Task: estimate the GFN1-xTB (tight binding) result for SiGe3 (space group P-4m2).
Answer: calculated Eg 0.20 eV

Task: estimate the WC result for a neutral Hf vacancy (site 1 of 2) in Hf3ZrO8 (space group I-42m) (24-atom host supercell, chemical potentials taken from the elemental phases) (remark: doubtful: it includes the strain energy of another functional's geometry).
Answer: defect formation enthalpy ΔHf 17.07 eV

Q: What does vdW-DF-cx give for MgZn3F8 (space group Immm) (remark: doubtful)?
A: The directionally averaged hole effective mass (harmonic mean) is 2.377 mₑ.

Q: What does DFT-LDA give for ZrTiS2Se2 (space group P-3m1)?
A: The B0 is 50 GPa.

Q: What does DFT (PBEsol) give for a neutral B vacancy in MgBC (space group P-6m2) (36-atom host supercell, chemical potentials taken from the elemental phases)?
A: The defect formation enthalpy ΔHf is 1.89 eV.

Task: estimate the DFT (PBEsol) result for a neutral P vacancy in Al2NP (space group P3m1) (biaxially strained by -2% in the (0001) plane (ordered-cell indices), supercell of 36 atoms, chemical potentials of the pure elements).
Answer: defect formation enthalpy ΔHf 0.63 eV

Task: estimate the PET-OMat-S (machine-learned potential) result for WCu5 (space group P6322).
Answer: lowest ω_opt(Γ) (< 0 if imaginary) 50.91 1/cm

Task: estimate the DFT (PBEsol) result for neutral interstitial O in ZrTiSi4 (space group P2/c) (36-atom host supercell, chemical potentials taken from the elemental phases).
Answer: defect formation enthalpy ΔHf -1.70 eV

Task: estimate the DFT (PBE) result for ZrWC2 (space group P-6m2).
Answer: calculated Eg 0.00 eV

Task: estimate the SevenNet-0 (machine-learned potential) result for B substituting for N (site 2 of 3) in Hf3CN2 (space group P2/m) (1 in 8).
Answer: energy of substitution 2.38 eV

Task: estimate the DFT (PBE) result for an isolated sheet of CdTeMoO6 (space group P-421m) (1L nanosheet).
Answer: IP 8.34 eV

Task: estimate the DFT (PBE) result for a substitutional N impurity at the O site (site 2 of 4) in monoclinic aluminium niobate (substituted fraction x = 1/32).
Answer: unit-cell parameter a 12.23 Å, lattice constant b 3.801 Å, c-axis length 6.560 Å, avg. dopant–NN distance (4 neighbors) 2.074 Å and relative change in volume per atom 0.378 %